{"formula": "OH-terminated α-cristobalite SiO2(101) bearing 4.9 single Si–OH groups per square nanometer", "case": "C atom (bonded to 3 H and Al) of intact adsorbed AlMeCl2, coverage 0.61 per nm²", "xc": "r2SCAN ΔSCF on r2SCAN+rVV10 geometries", "remark": "its lab check passed, but had no case like this", "C 1s binding energy (referenced to the vacuum level of the adsorbate-free surface, calibrated to one measured line) [eV]": 289.00}
{"formula": "amorphous InGaZnO4", "case": "O atom (bonded to 4 Zn; 3.21 Å from the defect) at an O vacancy (charge +2; the missing O was bonded to 2 Ga and 1 Zn; nearest metals Ga at 1.6 Å, Zn at 1.9 Å, Zn at 2.5 Å, Ga at 2.8 Å and Zn at 3.1 Å)", "xc": "HSE06 on r2SCAN geometries", "remark": "such values missed their lab check; a learned potential made the glass; includes a lasting rearrangement of the glass", "NQCC C_Q for ¹⁷O [MHz]": -1.74}
{"formula": "the gas-phase reaction SiH2Me2 + NH3 → SiH2Me(NH2) + CH4", "xc": "ωB97M(2)//PBE0-D3(BJ)", "remark": "not checked against measurements; the barrier from the reactants' complex may be much higher", "one-step enthalpic barrier at 298 K, measured from the isolated reactants [kJ mol⁻¹]": 212.4}
{"formula": "gaseous SiMeI2", "case": "name: diiodo(methyl)silicon", "xc": "ωB97M-V//ωB97X-D3(BJ)", "contribution of silicon 3p atomic orbitals to the molecular orbital that loses an electron on vertical ionization [%]": 41, "contribution of iodine 5p atomic orbitals to the molecular orbital that loses an electron on vertical ionization [%]": 33, "contribution of silicon 3s atomic orbitals to the molecular orbital that loses an electron on vertical ionization [%]": 16, "contribution of carbon 2p atomic orbitals to the molecular orbital that loses an electron on vertical ionization [%]": 4, "root-mean-square orbital radius r_rms of the electron removed by vertical ionization [Å]": 2.1}
{"formula": "Co at the (21-31) twin boundary in hcp Ru", "case": "one solute atom per 0.93 nm²", "xc": "PBEsol", "remark": "only its sign in r2SCAN was checked against measurements", "Δ(2γ_int) per solute atom in the Rice-Wang model, solute at its most stable site on either fracture surface (negative = embrittling) [eV]": -0.02}
{"formula": "W(NtBu)2(NMe2)2 adsorbed on bare C54-TiSi2(001)", "case": "coverage 0.64 per nm², intact", "xc": "r2SCAN+rVV10", "remark": "partly dissociated, with a bond stretched by over 18%; the thin slab distorts; the surface is metastable, as it has a lower form; a bond of the surface opens", "Bader net charge on the adsorbed molecule or its fragments [e]": -0.97, "adsorbate-induced work function change [eV]": -0.31}
{"formula": "first transition state in the aqueous cleavage of the Si-Si bond of SiH2-SiH2 in the ring SiH2(SiH2)3 (a cluster model of amorphous silicon) by HF", "case": "3 further explicit waters, etchant at 1 mol/L, associative path; at this point: Si-F forms and 2 H transfers", "xc": "B3LYP-D4/C-PCM", "Si–Si distance to the leaving group [Å]": 2.516, "abs(ν_imag) [cm-1]": 84, "Si-F distance (forming bond) [Å]": 1.878, "entering group–reaction centre–leaving group angle [°]": 173}
{"formula": "Si(100)(2×1) with two H atoms per dimer (one on each Si)", "case": "etch step (*Si)2(*SiH)SiI + HI(g) → (*Si)2SiI2 + *SiH2 (HI breaking the Si-Si dimer bond), 1.18 nm² cell", "xc": "rev-vdW-DF2//r2SCAN+rVV10", "remark": "not checked against measurements", "reaction energy from separated reactants to product [eV]": -0.21}
{"formula": "the gas-phase dissociative ionization e⁻ + TaOCl3 → TaOCl2 + Cl⁺ + 2 e⁻", "xc": "ωB97M-V//ωB97X-D3(BJ)", "remark": "not checked against measurements", "0 K thermochemical limit for the reaction [eV]": 17.82}
{"formula": "AlH2(SH) → AlH(SH) + H (gas phase)", "xc": "ωB97M-V//ωB97X-D3(BJ)", "remark": "not checked against measurements", "BDE at 0 K [eV]": 3.61}
{"formula": "Y,Ti-codoped polar orthorhombic (Pca2_1) Hf0.5Zr0.5O2 with Y on 6.25% and Ti on 3.12% of the cation sites and compensating vacancies on 1.56% of the O sites", "case": "stress-free, one quasi-random Zr15Hf14Y2TiO63 cell, uniform polarization reversal through the tetragonal structure", "xc": "HSE06 on r2SCAN+rVV10 geometries", "computed bandgap energy (at the transition state) [eV]": 4.5}
{"formula": "a-Hf2Si2O5N2", "case": "reaction Hf-N + HF → Hf-F + H-N of one molecule with one Hf-N bond, at one 2.22 Å bond picked as typical, with the attacked Hf bonded to 3 O and 4 N, and the leaving N to 4 Hf at angles of 94°, 112° and 113° to the bond", "xc": "r2SCAN+rVV10", "remark": "a learned potential made the glass", "computed band gap at Γ of the host cell before the molecule is added [eV]": 3.14}
{"formula": "SiH4 on clean α-MoO3(010)", "case": "coverage 0.77 per nm², intact", "xc": "rev-vdW-DF2//r2SCAN+rVV10", "remark": "not checked against measurements; at best metastable, as a reacted form is lower in r2SCAN+rVV10", "Ead (negative values indicate attraction to the surface) [eV]": -0.15}
{"formula": "orthorhombic Al2Ti", "sg": "Cmmm", "case": "Va(Al) defect, the 2b Al site, with the a axis shorter than b", "xc": "LAK + defect scattering theory", "remark": "not checked against measurements", "isotropic average of the dilute-limit defect resistivity per at.% [μΩ cm per at.%]": 21.1}
{"formula": "cubic RuAl", "sg": "Pm-3m", "case": "(110) antiphase boundary, with a shift of 1/2[1-11], after sliding sideways from the ideal structure, under 2% tensile biaxial strain in the plane", "xc": "LDA on r2SCAN geometries", "remark": "the same calculation in r2SCAN missed its lab check", "planar fault energy [mJ/m²]": 654}
{"formula": "polar orthorhombic (Pca21) ZrO2 with Sc on 12.5% of the cation sites and F on 6.25% of the anion sites", "case": "stress-free, one quasi-random Zr28Sc4O60F4 cell, uniform polarization reversal with oxygen crossing the cation planes, through Pbcm", "xc": "r2SCAN", "remark": "the same calculation in r2SCAN+rVV10 missed its lab check; real films switch at far lower fields", "intrinsic coercive field from max. dE/dP along the path, forward switching [MV/cm]": 13.5, "Ec,int from the path's maximum slope, backward direction [MV/cm]": 13.5}
{"formula": "gas-phase dissociative ionization e⁻ + SiCl2(NEtMe) → SiCl(NEtMe) + Cl⁺ + 2 e⁻", "xc": "r2SCAN-D4//ωB97X-D3(BJ)", "remark": "not checked against measurements", "0 K thermochemical limit for the reaction [eV]": 16.00}
{"formula": "Cd on Sn's site in free-standing monolayer 1T-SnS2", "xc": "HSE06", "remark": "such sites, shapes and spins missed their lab check", "overall spin moment when the charge is +2 [μB]": 0.0, "nearest-neighbour Cd–S distance in charge state +2 [Å]": 2.41, "atomic charge of Cd by Bader partitioning, total charge +2 [e]": 0.94, "overall spin moment when the charge is +1 [μB]": 1, "nearest-neighbour Cd–S distance in charge state +1 [Å]": 2.52, "atomic charge of Cd by Bader partitioning, total charge +1 [e]": 0.93}
{"formula": "isolated H⁰–W⁰ atom pair", "case": "lowest electronic state found, classical scattering by the repulsive part of the potential, by centre-of-mass energy", "xc": "scalar-relativistic CCSD(T)", "remark": "not checked against measurements; less sure, as one determinant describes the pair poorly", "σMT(E = 300 eV) [Å²]": 0.579, "σMT(E = 1000 eV) [Å²]": 0.225, "σMT(E = 3000 eV) [Å²]": 0.0833}
{"formula": "clean Mo(110)", "case": "inhibitor layer of octylphosphonic acid (bound by OctPO3H2 → PC8H18O3* + ½ H2), 1.54 nm² cell", "xc": "r2SCAN+rVV10", "remark": "this method missed its lab check on layers' densities and losses", "reaction energy per newly adsorbed molecule as the surface density rises from 0 to 0.7 molecules/nm² [eV]": -3.55, "reaction energy per newly adsorbed molecule as the surface density rises from 0.7 to 1.3 molecules/nm² [eV]": -3.48, "reaction energy per newly adsorbed molecule as the surface density rises from 1.3 to 2 molecules/nm² [eV]": -3.23, "reaction energy per newly adsorbed molecule as the surface density rises from 2 to 2.6 molecules/nm² [eV]": -3.10, "reaction energy per newly adsorbed molecule as the surface density rises from 2.6 to 3.3 molecules/nm² [eV]": -3.62, "reaction energy per newly adsorbed molecule as the surface density rises from 3.3 to 3.9 molecules/nm² [eV]": -3.85}
{"formula": "SbH2Cl → SbHCl + H (gas phase)", "xc": "B2GP-PLYP-D3(BJ)//ωB97X-D3(BJ)", "remark": "not checked against measurements", "BDE at 0 K [eV]": 2.61}
{"formula": "hydroxylated wurtzite ZnO(0001), with 5.6 bridging OH per nm²", "case": "reaction O-H* + ZnEt2 → O-ZnEt* + C2H6 (first ligand exchange), 1.08 nm² cell", "xc": "transition-state theory on rev-vdW-DF2//r2SCAN+rVV10", "remark": "r2SCAN+rVV10 missed its lab check on barriers; a barrierless path may exist; a higher saddle may lie on the way; the polar slab has an unscreened field", "log10(k/s⁻¹) from an intermediate at 100 °C": 0.6, "log10(k/s⁻¹) from an intermediate at 200 °C": 3.1, "log10(k/s⁻¹) from an intermediate at 300 °C": 4.7, "log10(k/s⁻¹) from an intermediate at 400 °C": 5.8}
{"formula": "NiSi", "sg": "Pnma", "case": "Ag on Ni's site", "xc": "PBEsol", "remark": "not checked against measurements", "formation energy above that of the most favorable Ag site, at the Ni-rich extreme where the formation energy of a native defect falls to zero [eV]": 1.93, "formation energy above that of the most favorable Ag site, at the Si-rich extreme where the formation energy of a native defect falls to zero [eV]": 0.00, "defect formation energy relative to the lowest-energy Ag site, with chemical potentials halfway between their extremes [eV]": 0.00}
{"formula": "aqueous-phase hydrolysis of the Ge-Si linkage by water in the Ge(SiH3)F2-SiH3 cluster representing SiGe", "case": "3 further explicit waters, in pure water, direct path with no adduct", "xc": "ωB97M-V/SMD//B3LYP-D4", "remark": "this method missed its lab check", "Gibbs energy change ΔG for forming the prereaction complex from the separated reactants at 25 °C [kJ mol⁻¹]": 9.7, "ΔG‡(TS1) from separated reactants for Ge–O formation, Ge–Si cleavage and H transfer at 25 °C [kJ mol⁻¹]": 160.7, "ΔG of the intermediate vs. separated reactants (bond broken, new group bound to the center, 25 °C) [kJ mol⁻¹]": 157.2, "relative Gibbs energy of TS2 (2 H transfers, 25 °C, separated reactants = 0) [kJ mol⁻¹]": 161.0, "G(product complex) − G(separated reactants) at 25 °C [kJ mol⁻¹]": -11.6}